Computed values

## single Ti adatom on monolayer WS₂ under 1.5% of biaxial tension
r2SCAN+rVV10 results
remark: this method missed its lab check on metal adatoms
adsorption energy relative to the free atom (negative = bound): -1.932 eV

## single Pt atom adsorbed on the H-passivated Si(100)-2×1 surface with one H per dimer atom
rev-vdW-DF2 results
remark: the same calculation in r2SCAN+rVV10 missed its lab check on metal adatoms; the adatom is metastable, as it's lower once it enters or rearranges the surface
adsorption energy relative to the free atom (negative = bound): -4.991 eV

## single Co adatom on Ru(0001) with Au in a quarter of its top layer
RPBE results
remark: the same calculation in r2SCAN+rVV10 missed its lab check on metal adatoms; the added element's arrangement is assumed
adsorption energy relative to the free atom (negative = bound): -3.558 eV

## lone F ad-atom on Hf(0001)
r2SCAN+rVV10 results
remark: not checked against measurements; the program warned about an electronic state; the slab's magnetism may be an artefact
adsorption energy relative to the free atom (negative = bound): -6.697 eV